Calculated properties

CH2CHCHC/Rh(100); rev-vdW-DF2; shortest interfacial C–Rh bond, adsorbate C to surface Rh: 2.05 Å; shortest interfacial H–Rh bond, adsorbate H to surface Rh: 2.00 Å; maximum C-C bond length within the adsorbate: 1.48 Å; longest intra-adsorbate C-H bond length: 1.14 Å